We ran DD-PBE0 on HSE06 geometries on a N–In defect pair (N_O–In_Sn) in rutile tin dioxide (charge +3, spin 1/2, about C1 symmetry, nucleus: Sn with 6 O at 2.02 to 2.24 Å, 3.1 Å from the atom with the most spin) (remark: the isotropic part lacks core polarization) and found that its isotropic ¹¹⁹Sn hyperfine coupling a is -194 MHz and its axial ¹¹⁹Sn hyperfine coupling b (A∥ = a + 2b) is -12.2 MHz.